First-principles data

With BEEF-vdW, we obtain for substitutional Pr on the Ce site (Pr_Ce) in ceria (CeO₂) (space group #225) (1 in 16) a net spin moment of the cell of 1 μB and a largest spin moment on one atom of 1.138 μB.

With PBEsol, we obtain for substitutional Zn on the Nb site (Zn_Nb) in KNbO₃ (space group #6) (1 in 8) (remark: doubtful) a net spin moment of the cell of 2.986 μB and a largest spin moment on one atom of 0.372 μB.

Calculations on substitutional Mn on the Fe site (Mn_Fe) (site 2 of 2) in angelellite (Fe₄As₂O₁₁) (space group #2) (1 in 8) with r2SCAN (remark: not the ground state) yield a net spin moment of the cell of 39 μB and a largest spin moment on one atom of 4.043 μB.

With PBEsol, we obtain for Mg₆W₃O₁₄N (space group #1) (far pair) a net spin moment of the cell of 2 μB and a largest spin moment on one atom of 0.584 μB.

With r2SCAN, we obtain for the neutral Al vacancy (V_Al) (site 2 of 2) in monoclinic Y₄Al₂O₉ (60-atom cell) a net spin moment of the cell of 3 μB and a largest spin moment on one atom of 0.791 μB.

Calculations on substitutional S on the N site (S_N) (6-fold site) in Ba₂VN₃ (space group #63) (1 in 18) with r2SCAN+rVV10 (remark: doubtful: the moment doesn't fit the electron count, so bands are partly filled on this k-mesh) yield a net spin moment of the cell of 0.833 μB and a largest spin moment on one atom of 0.195 μB.

Calculations on substitutional Fe on the Ga site (Fe_Ga) (site 1 of 6) in InGa₆P₃As₄ (space group #160) (1 in 18) with BEEF-vdW (remark: doubtful: the moment doesn't fit the electron count, so bands are partly filled on this k-mesh) yield a net spin moment of the cell of 4.488 μB and a largest spin moment on one atom of 3.316 μB.

Calculations on neutral antisite vanadium on the Si sublattice in Sr₃VSi₂O₈ (space group #164) (42-atom cell) with r2SCAN yield a net spin moment of the cell of 10 μB and a largest spin moment on one atom of 2.198 μB.

Calculations on substitutional Cd on the Ga site (Cd_Ga) (site 1 of 4) in InGa₄NAs₄ (space group #160) (1 in 16) with HSE06 (remark: doubtful) yield a net spin moment of the cell of 0.250 μB and a largest spin moment on one atom of 0.018 μB.

With r2SCAN, we obtain for substitutional Te on the Br site (Te_Br) (6-fold site) in ordered Rb₀.₅Li₀.₅Br (space group #129) (1 in 16) a net spin moment of the cell of 1 μB and a largest spin moment on one atom of 0.502 μB.

With r2SCAN+D3(BJ)-ATM, we obtain for substitutional Cl on the S site (Cl_S) (site 3 of 4) in Rb₂AgAsS₄ (space group #2) (1 in 16) a net spin moment of the cell of 1 μB and a largest spin moment on one atom of 0.186 μB.

With MS1, we obtain for substitutional Mo on the Ti site (Mo_Ti) in ilmenite NiTiO₃ (25% Mo) (remark: not the ground state; doubtful) a net spin moment of the cell of 6 μB and a largest spin moment on one atom of 1.655 μB.

Calculations on substitutional Pb on the In site (Pb_In) in a sheet of InSbSe₃ (14.3% Pb) with PBEsol yield a net spin moment of the cell of 0.996 μB and a largest spin moment on one atom of 0.082 μB.

With EV93, we obtain for neutral interstitial Ga (Gaᵢ) in InGa₂Al₃P₆ (space group #115) (24-atom cell) (remark: doubtful) a net spin moment of the cell of 0.254 μB and a largest spin moment on one atom of 0.040 μB.

Calculations on Zn substituting for Cu in MgCu2F8 (space group I422) (1 in 8) with r2SCAN+D3(BJ) yield a net spin moment of the cell of 1 μB and a largest spin moment on one atom of 0.278 μB.

Calculations on substitutional Fe on the Zn site (Fe_Zn) (site 2 of 2) in CaZn₂O₃ (space group #156) (1 in 8) with r2SCAN+rVV10 (remark: doubtful: the moment doesn't fit the electron count, so bands are partly filled on this k-mesh) yield a net spin moment of the cell of 4.375 μB and a largest spin moment on one atom of 3.750 μB.

With r2SCAN, we obtain for Al substituting for Ge in TiGeN2O (space group Cc) (1 in 6) a net spin moment of the cell of 1 μB and a largest spin moment on one atom of 0.203 μB.

With TM, we obtain for a neutral Al vacancy (site 3 of 3) in Ga3Al3P4As2 (space group P3m1) (48-atom cell) (remark: doubtful: the moment doesn't fit the electron count, so bands are partly filled on this k-mesh) a net spin moment of the cell of 1.222 μB and a largest spin moment on one atom of 0.256 μB.

Calculations on the neutral P vacancy (V_P) (site 1 of 2) in Al₃PAsSb (space group #1) (48-atom cell) with TPSS yield a net spin moment of the cell of 1 μB and a largest spin moment on one atom of 0.122 μB.

With WC, we obtain for the neutral F vacancy (V_F) in LiF₂H (space group #194) (32-atom cell) a net spin moment of the cell of 1 μB and a largest spin moment on one atom of 0.219 μB.

With N12, we obtain for substitutional Se on the Cu site (Se_Cu) in stannite Cu₂ZnGeS₄ (space group #121) (1 in 8) (remark: doubtful) a net spin moment of the cell of 0.333 μB and a largest spin moment on one atom of 0.083 μB.

With EV93, we obtain for Cl substituting for S (site 1 of 4) in RbSbS2 (space group P-1) (1 in 16) a net spin moment of the cell of 1.012 μB and a largest spin moment on one atom of 0.316 μB.

With HSE06, we obtain for substitutional Sc on the Ca site (Sc_Ca) in orthorhombic perovskite CaVO₃ (1 in 8) (remark: doubtful: the cells may be in different spin or electronic states, so their differences needn't come from the stated change) a net spin moment of the cell of 9 μB.

With HSE06, we obtain for substitutional Al on the Zn site (Al_Zn) (4-fold site) in Zn₃Ga₂Si₃N₈ (space group #35) (1 in 6) (remark: doubtful) a net spin moment of the cell of 0.000 μB and a largest spin moment on one atom of 0.000 μB.

Calculations on neutral interstitial Zn (Znᵢ) in ZnTe (space group #164) (36-atom cell) with PBEsol+D3(BJ) yield a net spin moment of the cell of 0.000 μB and a largest spin moment on one atom of 0.000 μB.

With SCAN+rVV10, we obtain for substitutional Bi on the S site (Bi_S) in ε-In₂S₃ (1 in 18) (remark: doubtful: the moment doesn't fit the electron count, so bands are partly filled on this k-mesh) a net spin moment of the cell of 0.609 μB and a largest spin moment on one atom of 0.115 μB.

With TASK, we obtain for the neutral Mg vacancy (V_Mg) in RbMgBi (space group #129) (24-atom cell) (remark: doubtful: the moment doesn't fit the electron count, so bands are partly filled on this k-mesh) a net spin moment of the cell of 1.107 μB and a largest spin moment on one atom of 0.147 μB.

Calculations on Al substituting for Ge in a sheet of GeO (25% Al) with SCAN+rVV10 yield a net spin moment of the cell of 1 μB and a largest spin moment on one atom of 0.169 μB.

With MVS, we obtain for Pb substituting for Cu in CuH6N2Br (space group C2/c) (1 in 4) a net spin moment of the cell of 0.998 μB and a largest spin moment on one atom of 0.287 μB.

With PBEsol, we obtain for substitutional Mn on the Co site (Mn_Co) (site 2 of 2) in Co₂NiCuAl₄ (space group #99) (1 in 8) (remark: doubtful) a net spin moment of the cell of 0.000 μB and a largest spin moment on one atom of 0.000 μB.

With TM, we obtain for neutral antisite Mg on the Sc sublattice (Mg_Sc) (site 1 of 2) in MgSc₂MoO₆ (space group #146) (40-atom cell) a net spin moment of the cell of 1 μB and a largest spin moment on one atom of 1.548 μB.

Calculations on neutral antisite Al on the Co sublattice (Al_Co) (13-fold site) in Co₂Cu₂Al₃ (space group #8) (35-atom cell) with r2SCAN (remark: doubtful) yield a net spin moment of the cell of 10.33 μB.